Computed values

ScAl (Pm-3m, No. 221), H diffusing interstitially by RPBE on rescaled r2SCAN geometries (remark: not checked against measurements) → activation barrier for 3D migration neglecting zero-point vibrational energy 0.21 eV, migration energy E_m for three-dimensional diffusion including r2SCAN ZPE 0.24 eV
Ru (P6₃/mmc, No. 194), (01-12) slab, Ru atom 0.95 Å beneath the top atom of a relaxed 1×1 slab, 15.8 Å thick, cleaved across a 0.53 Å interlayer gap by r2SCAN → z − z_bulk (z along the outward surface normal) -0.05 Å, in-plane displacement from the bulk position 0.04 Å, Bader charge -0.02 e, d_min(Ru-Ru) 2.584 Å